DFT results

We ran r2SCAN with HSE06 band edges on an O substitutional on P in ZnAlPSe (R3m) and found that its transition level ε(+/-) measured from the VBM is 1.79 eV and its transition level ε(+/-) measured down from the CBM is 1.12 eV.
We ran HSE on a pair made of a Ge substitutional on Ga and a Ge substitutional on Ga in beta-Ga2O3 (remark: at or just beyond a band edge in HSE06) and found that its transition level ε(2+/0) measured from the VBM is 4.25 eV and its transition level ε(2+/0) measured down from the CBM is -0.07 eV.
We ran r2SCAN with HSE06 band edges on a Na substitutional on K in alpha-KHF2 (I4/mcm) and found that its transition level ε(+/0) measured from the VBM is 2.75 eV and its transition level ε(+/0) measured down from the CBM is 6.64 eV.
We ran DD-RSH-CAM on interstitial H in CaSi2O5 (P-1) and found that its transition level ε(+/-) measured from the VBM is 5.98 eV and its transition level ε(+/-) measured down from the CBM is 2.99 eV.
We ran r2SCAN+rVV10 with HSE06 band edges on a Cd-site vacancy in MgHg2Cd2Se5 (I-4m2) and found that its transition level ε(2+/-) measured from the VBM is 0.34 eV, its transition level ε(2+/-) measured down from the CBM is 0.64 eV, its transition level ε(-/2-) measured from the VBM is 0.47 eV and its transition level ε(-/2-) measured down from the CBM is 0.51 eV.
When an Al-site vacancy in Sr2AlGeP (P21/m) is calculated with HSE, the transition level ε(+/0) measured from the VBM is 0.67 eV and the transition level ε(+/0) measured down from the CBM is 0.02 eV.
When V on Hf's site in Ba2Hf3O8 (C2/m) (site 4h at 0 0.26 0.5) is calculated with r2SCAN with HSE06 band edges, the transition level ε(+/0) measured from the VBM is 2.77 eV, the transition level ε(+/0) measured down from the CBM is 2.93 eV, the transition level ε(0/-) measured from the VBM is 3.66 eV, the transition level ε(0/-) measured down from the CBM is 2.05 eV, the transition level ε(-/2-) measured from the VBM is 4.59 eV and the transition level ε(-/2-) measured down from the CBM is 1.11 eV.
When Zr on Sm's site in NaSmSe2 (R-3m) is calculated with HSE (remark: further charges may be stable; 4f levels left out), the transition level ε(+/0) measured from the VBM is 2.16 eV and the transition level ε(+/0) measured down from the CBM is 0.38 eV.
We ran HSE on a Co substitutional on Ba in Ba2OSe (Pmn21) (2a (0, 0.07, 0)) (remark: further charges may be stable) and found that its transition level ε(+/0) measured from the VBM is 0.05 eV, its transition level ε(+/0) measured down from the CBM is 2.85 eV, its transition level ε(0/-) measured from the VBM is 1.90 eV and its transition level ε(0/-) measured down from the CBM is 1.00 eV.
We ran r2SCAN with HSE06 band edges on interstitial H in Ag3AsS4 (Pmn21) and found that its transition level ε(+/-) measured from the VBM is 0.97 eV and its transition level ε(+/-) measured down from the CBM is 0.60 eV.
When a pair made of a B antisite on the N site and a H interstitial defect in h-BN (P63/mmc) is calculated with PBE0, the transition level ε(+/0) measured from the VBM is 1.29 eV and the transition level ε(0/-) measured from the VBM is 3.17 eV.
When interstitial Si in orthorhombic MgSiN2 (Pna21) is calculated with HSE, the transition level ε(0/-) measured from the VBM is 4.06 eV, the transition level ε(0/-) measured down from the CBM is 1.47 eV, the transition level ε(-/2-) measured from the VBM is 4.24 eV and the transition level ε(-/2-) measured down from the CBM is 1.30 eV.